Task: estimate the DFT (r2SCAN) result for coesite (silica) (space group C2/c).
Answer: elastic constant C44 52.3 GPa, elastic constant C55 73.4 GPa, elastic constant C66 64.8 GPa, elastic constant C15 35.8 GPa, elastic constant C25 -10.5 GPa and elastic constant C35 34.6 GPa

Task: estimate the r2SCAN+rVV10 result for Tl2TcBr4Cl2 (space group C2/m).
Answer: m* of holes at 9° from the c-axis 1.4 m₀, hole effective mass along b 2.7 m₀ and hole effective mass m_h* at 9° from the (100) normal 3.0 m₀

Q: What does r2SCAN+rVV10 give for AgAlTeSe (space group Cc)?
A: The main component V_zz of the EFG tensor at Ag is 3.58 ×10²¹ V/m², the EFG asymmetry (Ag) is 0.14, the main component V_zz of the EFG tensor at Al is -0.26 ×10²¹ V/m², the EFG asymmetry (Al) is 0.38, the magnitude of the Al quadrupole coupling constant is 0.913 MHz and the highest nuclear quadrupole resonance frequency of aluminum is 0.267 MHz.

Task: estimate the DFT (r2SCAN) result for Cu3AgAu4 (space group Pmma).
Answer: bare plasma frequency ω_pl 7.50 eV, rms Fermi velocity ⟨v_F²⟩^(1/2) 10.9 ×10⁵ m/s, figure of merit ρ_0λ 9.93 ×10⁻¹⁶ Ω m², lowest free-carrier plasma energy 7.41 eV, largest principal plasma frequency 7.61 eV and ρλ along the most favorable axis 9.43 ×10⁻¹⁶ Ω m²